Simulation summary

## (101)-oriented α-cristobalite SiO2 with surface Si–H species at an areal density of 4.9 nm⁻², reaction Mo(PhEt)2 → Mo(PhEt)* + PhEt (Mo(PhEt)2 = bis(ethylbenzene)molybdenum), lateral cell area 1.63 nm², under 10 Pa of gas
transition-state theory on HSE06-D3(BJ)//r2SCAN+rVV10 results
remark: r2SCAN+rVV10 missed its lab check on sticking probabilities; a lower path may exist; from a constrained structure, not a true saddle; with estimated vibrations
lg(r_net / s⁻¹) per site, competing pathways excluded, T = 150 °C: -22.2
lg(r_net / s⁻¹) per site, competing pathways excluded, T = 250 °C: -18.1
lg(r_net / s⁻¹) per site, competing pathways excluded, T = 350 °C: -15.2
lg(r_net / s⁻¹) per site, competing pathways excluded, T = 450 °C: -13.1

## aminated m-HfO2(001) with 3.8 bridging NH2/nm² and 3.8 bridging OH/nm², reaction Mo(CO)6 → Mo(CO)5* + CO, lateral cell area 1.06 nm², under 10 Pa of gas
transition-state theory on ωB97M-V//r2SCAN+rVV10 results
remark: r2SCAN+rVV10 missed its lab check on sticking probabilities; the slab has a lower form
Arrhenius activation energy of the reaction from the adsorbed state at 250 °C: 1.29 eV
log10 of the rate constant from the adsorbed state in s⁻¹ at 250 °C: 0.6
log10 of the reverse rate constant in s⁻¹ at 250 °C: 8.3
log10 of the reaction probability at 250 °C: -10.6

## clean TiN (100) facet, reaction ZrCl4 → ZrCl3* + Cl* at a full inhibitor layer of butanethiol (bound by BuSH → C4H9S* + ½ H2; 5.6 per nm²), lateral cell area 1.78 nm², under 10 Pa of gas
transition-state theory on r2SCAN+rVV10 results
remark: not checked against measurements; from a constrained structure, not a true saddle; other bonds change too; the inhibitors move aside, over an unknown barrier; the reference layer relaxed to a lower form; the top is only an upper limit; the top may be a constrained point on the way into the layer; with estimated vibrations
lg(A/s⁻¹) for the forward reaction of the adsorbed reactant, T = 250 °C: 11.6
log10 of the rate constant from the adsorbed state in s⁻¹ at 250 °C: -16.2

## Si0.5Ge0.5(100) with OH on the Si end and H on the Ge end of each dimer, placed on alternate sides of the row, reaction Ge-H* + Ru(EtCp)2 → Ge-Ru(EtCp)* + EtCpH (Ru(EtCp)2 = bis(ethylcyclopentadienyl)ruthenium), 1.22 nm² supercell
r2SCAN+rVV10 results
remark: not checked against measurements; one random arrangement of the alloy
ΔE_rxn (separated reactants → adsorbed products): -0.22 eV
reaction energy from the separated reactants to the separated products: 1.57 eV
byproduct desorption energy, E_des: 1.79 eV

## clean W(110) surface, H2O adsorbed on a full inhibitor layer of N,N-dimethylaniline (bound by PhNMe2 → C8H10N* + ½ H2; 2.0 per nm²), 1.48 nm² supercell
r2SCAN+rVV10 results
dipole moment change per cell upon adsorption (positive end outward = positive): -0.05 e Å
adsorption-induced change in work function, ΔW: 0.05 eV
ΔZPE for adsorption: 0.04 eV
harmonic ΔS of adsorption at 250 °C and 1 bar: -100 J/(mol K)

## clean Cu(111) surface, reaction [C4H9S]* + SiH(NMe2)3 → NMe2* + [C4H9S]SiH(NMe2)2 (SiH(NMe2)3 = tris(dimethylamino)silane) at a full inhibitor layer of butanethiol (bound by BuSH → C4H9S* + ½ H2; 6.1 per nm²), less one molecule per cell,, lateral cell area 1.48 nm², under 10 Pa of gas
transition-state theory on optB88-vdW//r2SCAN+rVV10 results
remark: not checked against measurements; from a constrained structure, not a true saddle; with estimated vibrations
log10 of the rate constant from the adsorbed state in s⁻¹ at 250 °C: -21.7

## clean Ru(0001) surface, reaction C5H9O2* + H2O → tBuCOOH + OH* at a full inhibitor layer of pivalic acid (bound by tBuCOOH → C5H9O2* + ½ H2; 3.8 per nm²), 1.57 nm² supercell
r2SCAN+rVV10 results
Bader charge of the reacting H atom at the transition state: 0.66 e